| Formula | Space group | System | Theory | Remark | Result | measured |
|---|---|---|---|---|---|---|
| tetragonal Si2C3 | #119 | - | GFN1-xTB (tight binding) | - | atomic volume 10 Å³/atom | - |
| monoclinic C2ZnN2S2 | #14 | - | HSE06+D3(BJ) | - | frequency of the lowest Γ-point optical mode (negative values denote imaginary frequencies) 26.37 cm⁻¹ | - |
| Cd4SnTe5 | R-3m | - | r2SCAN+rVV10 | - | N(E) within ~0.2 eV of E_F 0.166 states/eV per atom | - |
| monoclinic Au2MgSiO4 | #12 | - | TM | - | atomic volume 11 Å³/atom | - |
| monoclinic Cs2Cd2SnTe4 (cesium cadmium tin telluride) | #12 | ε_[100] = -2%, uniaxial | MACE-MPA-0 (machine-learned potential) | - | elastic strain energy 1.493 meV per atom; σ (uniaxial, tension positive) -0.606 GPa | - |
| rhombohedral BeCdZn2S4 (beryllium cadmium zinc sulfide) | #160 | (0001) biaxial strain, ε_∥ = +3%, ε_⊥ = 0 | DFT (r2SCAN) | without LO-TO splitting | maximum zone-center phonon frequency (no LO-TO splitting) 585 cm⁻¹ | - |
| orthorhombic CsPbBr2Cl | #36 | - | B3LYP | - | computed E_g 4.3 eV | CsPbBr2Cl (phase not stated): band gap = 2.57 eV (polycrystal) |
| monoclinic intermetallic V2Cu | #11 | - | PET-MAD-S 1.6 (machine-learned potential) | - | atomic volume 13 Å³/atom | - |
| trigonal AlAsSiS | #156 | - | PBEsol on HSE06 bands + spin-orbit coupling | doubtful | μ_h along c at 300 K 231.1 cm² V⁻¹ s⁻¹ | - |
| trigonal Bi2O2S | #164 | -1% equibiaxial strain in (0001) | PET-OMat-S (machine-learned potential) | - | atomic volume 19 Å³/atom | - |
| tetragonal Ti3C2N | #139 | - | DFT-PBEsol | - | formation enthalpy -1.3 eV atom⁻¹ | - |
| Ca3La3As2PS3 | Cm | - | hybrid DFT (HSE06) | - | computed E_g 1.3 eV | - |
| trigonal Co2PbGe2 (cobalt lead germanide) | #164 | - | DFT-PBEsol | without LO-TO splitting | maximum zone-center phonon frequency (no LO-TO splitting) 317 cm⁻¹ | - |
| tetragonal LiYTe2 (lithium yttrium telluride) | #141 | - | r2SCAN+D3(BJ)-ATM | - | average electron effective mass 0.34 m0 | - |
| trigonal intermetallic Hf3PtZn2 | #164 | - | SOGGA11 | - | formation enthalpy -0.4 eV atom⁻¹ | - |
| cubic intermetallic ScPtNiSn | #216 | - | WC | - | atomic volume 16 Å³/atom | - |